DFT results

HSE06 gives Cu2ZnGeTe4 (space group I-4) a volume per atom of 27.5 Å^3/atom.

rMS-RPBEl predicts that LiTaRuSn intermetallic (space group F-43m) has a volume per atom of 15.6 Å^3/atom.

PET-OMat-S (machine-learned potential) gives In4GaAsBi4 (space group Imm2) a volume per atom of 36.8 Å^3/atom.

GAM predicts that the hafnium palladium silicide HfPd2Si (space group P63/mmc) has a volume per atom of 16.3 Å^3/atom.

r2SCAN+D3(BJ)-ATM gives Sr2ScTaO6 (space group R-3) a volume per atom of 13.0 Å^3/atom.

r²SCAN gives Zr2PtPdAl2 intermetallic (space group P-6m2) a volume per atom of 17.2 Å^3/atom.

PBEsol predicts that Pd3CuZn2 (space group P4/mmm) has a volume per atom of 13.4 Å^3/atom.

optB86b-vdW predicts that Ru2RhNiAl4 intermetallic (space group Pmm2) has a volume per atom of 13.0 Å^3/atom.